HSE12 gives the (110) surface of Ba5Bi2O2 in C2/m (10.3 Å film) an ionization energy of 3.5 eV.
HSE06 hybrid DFT gives the (110) surface of MnFe<sub>3</sub>CoNi in P4mm (film thickness 3.5 Å) (remark: doubtful) a spin polarization near the Fermi level of -26.90 %.
CAM-B3LYP gives zirconium replacing tantalum in Ca<sub>2</sub>LaTaO<sub>6</sub> in R-3 (1/7 substitution) a calculated largest gap near E<sub>F</sub> of 5.450 eV, a calculated highest occupied to lowest unoccupied eigenvalue gap of 2.842 eV, a total spin magnetic moment of the cell of 1 μ_B and a largest on-site spin moment of 0.171 μ_B.
PET-OMat-S (machine-learned potential) gives Sc<sub>5</sub>AsTe<sub>5</sub> in C2/m (remark: without LO-TO splitting) a highest phonon wavenumber at q = 0 (without LO–TO splitting) of 234 cm-1.